Simulation summary

[ωB97M-V//ωB97X-D3(BJ)] gas-phase dissociation InMe2(NiPr2)⁺ → InMe2 + NiPr2⁺ (rearranged) (remark: not checked against measurements): ΔE_diss(0 K) = 0.66 eV
[transition-state theory on r2SCAN+rVV10] amorphous MgSiO3, reaction Si-O + H2 → Si-H + H-O of one molecule with one Si-O bond, at one 1.56 Å bond picked for a low transition state, with the attacked Si bonded to 4 O, and the leaving O to 1 Si and 1 Mg at an angle of 144° to the bond (remark: not checked against measurements; a learned potential made the glass; includes the molecule's move from another atom, where it may react more easily; the attacked bond doesn't fully break; no tunnelling or back reaction): pre-exponential factor including the ZPE term at 25 °C (log10 of the value in s⁻¹) = 13.0, pre-exponential factor including the ZPE term at 400 °C (log10 of the value in s⁻¹) = 12.5, pre-exponential factor including the ZPE term at 900 °C (log10 of the value in s⁻¹) = 12.3
[HSE06 on r2SCAN geometries] amorphous In-Ga mixed oxide with a molar In-to-Ga ratio of 1:2, O atom (bonded to 2 In and 1 Ga; 3.79 Å from the defect) at an O vacancy (charge +2; the missing O was bonded to 3 In and 1 Ga; nearest metals Ga at 2.3 Å, In at 2.3 Å, In at 2.4 Å, In at 2.7 Å and Ga at 2.9 Å) (remark: such values missed their lab check; a learned potential made the glass): ¹⁷O quadrupolar coupling constant C_Q = 5.04 MHz
[r²SCAN] 4H-silicon carbide, complex formed by a phosphorus-on-silicon substitution and a vanadium-on-silicon substitution, 4H polytype, charge 0, C1 symmetry, local vibrational mode: the only one, mostly of atoms other than the defect's P, in a phonon gap: fractional contribution to the mode kinetic energy from a C neighbour 1.76 Å away from the P of the defect = 0.66, fractional contribution to the mode kinetic energy from a C neighbour 1.82 Å away from the P of the defect = 0.04, mode KE fraction on one nearby V = 0.04, fractional contribution to the mode kinetic energy from a C neighbour 1.83 Å away from the P of the defect = 0.03
[r2SCAN on HSE06 geometries] monoclinic zirconia, complex formed by a carbon-on-oxygen substitution and a germanium-on-zirconium substitution, charge +1, spin 1/2, on the O site with 4 Zr at a mean 2.21 Å, about C1 symmetry, nucleus: Zr with 7 O at 2.01 to 2.43 Å, 3.39 Å from the atom with the most spin (remark: this charge is never the stable one; the isotropic part lacks core polarization; in a test radical the isotropic part was over 25% off the all-electron value): axial hyperfine parameter b of ⁹¹Zr (defined by A∥ = a + 2b) = -1.73 MHz
[LDA] polar orthorhombic (Pca21) ZrO₂ with Y on 6.25% of the cation sites and Mo on 3.12% of the cation sites, fully relaxed, one Zr₂₉Y₂MoO₆₄ SQS, uniform switching through the tetragonal P4_2/nmc structure (remark: not checked against measurements): energy offset of the reversed-polarization state from the starting state, without dopant migration = -5.6 meV per formula unit, spontaneous polarisation along c, taken as half the switched charge = 55.5 μC/cm²
[HSE06] normal C–C bond with one extra N close to the SiO₂/4H-SiC interface on the polar faces (model 4), 4H-SiC(0001) Si-face/SiO₂, interface no. 1, 1.1 Å on the semiconductor side (remark: one site in one model; the defect moves or rebonds away from this site; the passivant doesn't stay bonded at the defect; includes a wider rearrangement of the stack; not checked against measurements): binding energy of N relative to a free N atom (positive if bound), charge state +1 before and after binding = 5.99 eV, energy released on capture of an isolated nitrogen atom from vacuum (EF − EV = 0 in 4H-SiC) = 4.91 eV
[r²SCAN] amorphous Si₂N₂O with one added Sr atom, q = +2, ensemble mean over amorphous models, lowest-energy site in each (remark: this method missed its lab check; a learned potential made the glass; the guest binds to a flaw of the glass in some cells): NN distance around Sr = 2.40 Å
[PBEsol ΔSCF on r2SCAN+rVV10 geometries] Cu(111) (clean surface), N atom (bonded to 2 C and Si) of intact adsorbed SiH2(NEt2)2, surface coverage 0.67 nm⁻² (remark: its lab check passed, but had no case like this): N 1s core-level binding energy relative to EF (calibrated against one experimental peak) = 398.40 eV
[LAK on r2SCAN geometries] amorphous In-Ga mixed oxide with a molar In-to-Ga ratio of 3:1, O atom (bonded to 2 In and 1 Ga; to 3 In and 1 Ga without the defect; 2.84 Å from the defect) at an O vacancy with one H 3.7 Å away (charge -1; as H on metal; the missing O was bonded to 2 In and 1 Ga; the metals nearest to the vacant site are In at 2.0 Å, In at 2.0 Å, In at 3.4 Å, In at 3.4 Å and In at 3.5 Å) (remark: such values missed their lab check; a learned potential made the glass; metals trap two of the electrons, and in HSE06 such forms are almost never as stable as charge +1): ¹⁷O quadrupolar coupling constant C_Q = 4.31 MHz
[optB88-vdW//rev-vdW-DF2] CNH2 adsorbed on Al-terminated D023-ZrAl3(110) (remark: the same calculation in rev-vdW-DF2 missed its lab check): formation energy w.r.t. CH₄(g) + NH₃(g) + H₂(g) = 1.61 eV
[ωB97M-V/SMD//B3LYP-D4] In(OH)₂(H₂O)-PH₂ + H₂O₂ intermediate of aqueous In-P bond oxidation (cluster model of InP), 6 further explicit waters, etchant at 1 mol/L, multistep oxidation; at this point: with the bond whole and a new group other than water on the metal: WBI of the In–P bond to the leaving group = 0.85, central In atomic charge (IAO) = 1.30 e, IAO charge q(P) of the leaving atom = -0.31 e
[G0W0@ωB97X-D3(BJ)//ωB97X-D3(BJ)] gaseous SiEt, name: ethylsilicon (remark: not checked against measurements): ionization energy of occupied level 7, counted from the highest, degenerate levels grouped = 14.1 eV, ionization energy of occupied level 8, counted from the highest, degenerate levels grouped = 15.5 eV, ionization energy of occupied level 9, counted from the highest, degenerate levels grouped = 15.7 eV, ionization energy of occupied level 10, counted from the highest, degenerate levels grouped = 20.7 eV, ionization energy of occupied level 11, counted from the highest, degenerate levels grouped = 24.3 eV
[optB86b-vdW on r2SCAN geometries] NiSi2 in Fm-3m, Au on Si's site, rich limits set by the pure elements or spontaneous vacancies, ignoring other compounds (remark: not checked against measurements): defect formation energy of dissolved Au, Ni-rich chemical potentials, bulk Au reference = -0.39 eV, defect formation energy of dissolved Au, Si-rich chemical potentials, bulk Au reference = 0.10 eV
[PBEsol on HSE06 geometries] wurtzite aluminum nitride in #186, complex formed by the nitrogen self-interstitial and the nitrogen self-interstitial, charge +1, spin 1/2, about C1 symmetry, nucleus: Al with 4 N at 1.87 to 1.88 Å, 2.66 Å from the atom with the most spin (remark: the isotropic part lacks core polarization): isotropic component of the aluminum-27 hyperfine interaction = 18.1 MHz, axial part b of the aluminum-27 hyperfine interaction (A∥ = A_iso + 2b) = 1.99 MHz
[r²SCAN] α-alumina, tin-on-aluminum substitution, μ_tot(q = 0) = 1 μB, μ_tot(q = -1) = 0 μB (remark: one charge is never the lowest (negative U); such barriers missed their lab check, and real ones can be far lower): height of the crossing point above the initial-state minimum in the configuration coordinate diagram, electron capture at q = 0 = 0.09 eV, Marcus barrier for electron capture in charge state 0 = 0.08 eV, Marcus activation energy for hole capture by the defect in charge state -1 = 2.07 eV
[LDA] (Li, Si) co-doped layered hexagonal AlN with 8.33% Li and 16.7% Si on the cation sites, layers held flat, stress-free, Al₃₆Si₈Li₄N₄₈ SQS supercell, one configuration (remark: the same calculation in HSE06 missed its lab check): theoretical bandgap (counting any defect levels) = 2.37 eV
[r2SCAN on HSE06 geometries] β-gallium oxide in #12, complex formed by a fluorine-on-oxygen substitution and a zinc-on-gallium substitution, charge +1, spin 1/2, on the Ga site with 4 O at a mean 1.84 Å and the O site with 3 Ga at a mean 1.91 Å, about C1 symmetry, nucleus: Ga with 4 O at 1.82 to 1.88 Å, 3.28 Å from the atom with the most spin (remark: the isotropic part lacks core polarization; in a test radical the isotropic part was over 25% off the all-electron value): ⁶⁹Ga isotropic hyperfine coupling = -37.4 MHz, anisotropic part (A∥ − a_iso)/2 of the ⁶⁹Ga hyperfine interaction = 0.70 MHz
[r2SCAN ΔSCF] amorphous indium gallium zinc oxide with an atomic ratio of In:Ga:Zn = 2:1:2, Ga atom (neighbours O at 1.81, 1.82 and 1.93 Å; H at 1.60 Å; nearest metal Ga at 3.05 Å; 1.6 Å from the defect) at an O vacancy holding one H (charge +1; as H on metal; the missing O was bonded to 1 In, 1 Ga and 1 Zn; nearest metals Ga at 1.7 Å, In at 2.3 Å, Zn at 2.4 Å, In at 3.3 Å and Zn at 3.3 Å) (remark: not checked against measurements; a learned potential made the glass; without the cell's charged background, about 0.2 eV higher per unit of positive charge): core-electron binding energy shift ΔCEBE of Ga 2p from the Ga mean in the defect-free film = 0.38 eV
[r²SCAN] In substituting for Al at the Σ5 (310)[001] symmetric tilt grain boundary in θ-CuAl2, one solute atom per 0.91 nm² (remark: not checked against measurements): solute segregation energy to the energetically preferred site from a substitutional site in bulk CuAl₂ (negative if bound) = -0.35 eV
[r²SCAN] amorphous Ga-Zn oxide (Ga:Zn = 1:1), Ga atom (bonded to 5 O; 3.48 Å from the defect) at interstitial H (charge -1; as H on metal; nearest metals Ga at 1.5 Å, Zn at 2.8 Å, Zn at 2.9 Å, Ga at 3.1 Å and Ga at 3.2 Å) (remark: not checked against measurements; a learned potential made the glass; usually not the lowest form at this charge; without the cell's charged background, about 0.2 eV higher per unit of positive charge; with the core hole its sign may differ): Ga 1s binding energy shift in the initial-state approximation, relative to the Ga mean in the pristine film = -0.28 eV, initial-state gallium 1s core-electron binding energy minus that of the same atom without the defect = 0.00 eV
[r²SCAN] HfO2 in Pca21, vacancy of O next to interstitial H, charge -1, at a 4-fold site of O, C1 symmetry, local vibrational mode: the 3rd highest of 3: harmonic vibrational frequency = 1011 cm⁻¹
[r2SCAN on HSE06 geometries] wurtzite ZnO in P63mc, Pd on Zn's site, charge 0, spin 1, about Cs symmetry, nucleus: Pd with 4 O at 2.12 to 2.14 Å, part of the defect and with the most spin: Voronoi atomic spin population ρ = 1.323 electrons
[r²SCAN] ZB GaN containing 16.7% calcium and 8.33% niobium (cation basis), stress-free, Ga₃₆Ca₈Nb₄N₄₈ SQS supercell, one configuration (remark: not checked against measurements): unit-cell edge length a = 4.651 Å
[r2SCAN+rVV10//rev-vdW-DF2] bond scission in CH₂CH* yielding CH₂C* + H* on Si-terminated HfSi(210) (axes chosen so that b < c < a) (remark: not checked against measurements): ΔE of reaction with adsorbates at infinite separation = 0.26 eV
[r2SCAN ΔSCF on r2SCAN+rVV10 geometries] bare C54-TiSi2(001), Cl atom (in Cl3Mo; bonded to Mo) of reacted MoCl5 (split into Cl3Mo (on Si and Ti) and 2 × Cl (on Ti)), coverage 0.64 per nm² (remark: its lab check passed, but had no case like this; the thin slab distorts; the surface is metastable, as it has a lower form; may be in another magnetic state; other products may be lower): Cl 2p3/2 core-level binding energy relative to EF (calibrated against one experimental peak) = 197.25 eV
[DD-PBE0 on HSE06 geometries] MgO (magnesium oxide) in #225, iron-on-magnesium substitution, charge +2, spin 2, about D4h symmetry, nucleus: Mg with 6 O at 2.06 to 2.16 Å, 4.25 Å from the atom with the most spin, mean of 2 alike (remark: the isotropic part lacks core polarization): isotropic part of the ²⁵Mg hyperfine tensor = -0.35 MHz, ²⁵Mg axial hyperfine parameter b (A∥ = a + 2b) = -0.12 MHz
[PBEsol on rescaled RPBE geometries] Fe (iron) in #229, B–vacancy complex, ferromagnetic phase, 14 Fe in the first coordination shell of B (remark: not checked against measurements): binding energy of interstitial boron to the vacancy excluding ZPE (positive for attraction) = 2.87 eV, B–vacancy binding energy (relative to interstitial B, positive for attraction, including RPBE zero-point energy) = 2.95 eV
[LAK on r2SCAN geometries] amorphous indium gallium zinc oxide with an atomic ratio of In:Ga:Zn = 1:1:4, Zn atom (bonded to 4 O; 3.44 Å from the defect) at an O vacancy with one H 3.8 Å away (charge -1; as H on metal; the missing O was bonded to 1 In, 1 Ga and 2 Zn; the metals nearest to the vacant site are Zn at 1.6 Å, In at 1.6 Å, Zn at 2.1 Å, Zn at 2.4 Å and Ga at 2.9 Å) (remark: such values missed their lab check; a learned potential made the glass; it may ionize in a larger cell; metals trap two of the electrons, and in HSE06 such forms are almost never as stable as charge +1; the sign means little, as η is near 1): ⁶⁷Zn quadrupole coupling constant (C_Q) = -23.8 MHz
[HSE06 on r2SCAN+rVV10 geometries] antipolar orthorhombic (Pbca) Hf₀.₅Zr₀.₅O₂ doped with 6.25 cat.% Lu, charge-compensated by oxygen vacancies on 1.56% of the O sites, Hf₁₅Zr₁₅Lu₂O₆₃ SQS supercell, one configuration, matched to the polar phase's (111) plane at -2% biaxial strain, own lowest-energy orientation (remark: not checked against measurements): theoretical bandgap (counting any defect levels) = 4.93 eV
[LAK ΔSCF on r2SCAN geometries] amorphous HfO2 between Ti3AlC(001) electrodes, Al atom (bonded to 1 O at 1.90 Å and 7 Ti at 2.61 to 3.11 Å; 3.2 Å from the defect's centre; in the electrode's outer plane) at Al on Hf's site (2.9 Å into the amorphous HfO2 from the electrode's outer plane) in a stack (remark: atoms' shifts narrowly missed their lab check; one small model of the interface; includes a wider rearrangement of the stack; the stack's own moments are left out; the frozen core made Al's shifts 12% off in test molecules): ΔBE of Al 2p (reference: mean line inside the electrode, defect absent) = 0.34 eV
[r2SCAN+rVV10] OH–Si(111) with one OH on every atop site, band of the O-H stretch of hydrogen-bonded OH bonded to Si (2 modes per cell) at the reacting site after the step O-H* + MoO2Cl2 → O-MoO2Cl* + HCl, cell area 1.2 nm² (remark: an idealized termination; the product may have lower forms): average length of the bonds undergoing the stretching vibration = 0.971 Å, Cartesian interatomic force constant along the bond = 44.6 eV/Å², HB length (H...O) = 1.89 Å